First-principles data

formula	space group	case	functional	remark	result	measured
orthorhombic gallium sesquiselenide	-	neutral Ga-site vacancy (V_{Ga}), 45-site supercell	DD-PBE0	doubtful: the moment doesn't fit the electron count, so bands are partly filled on this k-mesh	calculated width of the largest electronic gap close to EF 0.918 eV; calculated energy gap between occupied and unoccupied states 0.000 eV; net magnetic moment of the simulation cell (spin only) 2 μB; largest on-site spin moment 0.737 μB	undoped Ga2Se3 (phase not stated): band gap 1.9 eV
La2H2Cl3I	P3m1	neutral native Cl interstitial (Cl_{i}), 32-site supercell	HSE12s	-	calculated width of the largest electronic gap close to EF 4.085 eV; calculated energy gap between occupied and unoccupied states 0.000 eV; net magnetic moment of the simulation cell (spin only) 1 μB; largest on-site spin moment 0.426 μB	-
Fr2CdTe2	Ibam	-	HSE06	-	calculated width of the largest electronic gap close to EF 2.366 eV; calculated energy gap between occupied and unoccupied states 2.366 eV	-
Ba2Ag2Se3	P-1	-	HSE06	-	calculated width of the largest electronic gap close to EF 2.030 eV; calculated energy gap between occupied and unoccupied states 2.030 eV	-
YSiO	R-3m	neutral O-site vacancy (V_{O}), 24-site supercell	r2SCAN	-	calculated width of the largest electronic gap close to EF 0.560 eV; calculated energy gap between occupied and unoccupied states 0.337 eV	-
Cs2NaUCl6	Fm-3m	-	PBEsol+U	doubtful: the run may have ended in a false, metastable or unconverged electronic or spin state	calculated width of the largest electronic gap close to EF 2.677 eV; calculated energy gap between occupied and unoccupied states 0.000 eV	-
CaSnO3 (calcium metastannate)	P2_1/c	substitutional N on the O site (N_{O}) (next to 1 Sn), site fraction 1/24	r²SCAN+D3(BJ)-ATM	-	calculated width of the largest electronic gap close to EF 1.644 eV; calculated energy gap between occupied and unoccupied states 1.644 eV	undoped CaSnO3 (orthorhombic perovskite, Pnma): band gap 4.4 eV
Zn3S2Se	I-4m2	-	PBEsol	-	calculated width of the largest electronic gap close to EF 1.707 eV; calculated energy gap between occupied and unoccupied states 1.707 eV	-